DFT results

## orthorhombic PtNiGeSi (space group Pmc21), (001) plane strained biaxially by +1%
PBEsol results
density of states within about 0.2 eV of the Fermi level: 0.268 states/eV per atom
energy relative to the unstrained cell: 2.073 meV/atom
mean in-plane stress, positive in tension: 2.308 GPa

## tetragonal WTa3 (space group P4/mmm)
LAK results
remark: doubtful
mean Fermi velocity: 5.641 10⁵ m/s

## hexagonal LiAg2 (space group P-62m)
PBE results
remark: doubtful: the k-mesh, or the interpolation on it, may be too coarse
density of states within about 0.2 eV of the Fermi level: 0.249 states/eV per atom

## rock salt vanadium monocarbide (space group Fm-3m), at a pressure of 3 GPa
PET-OMAD-S (machine-learned potential) results
bulk modulus: 304 GPa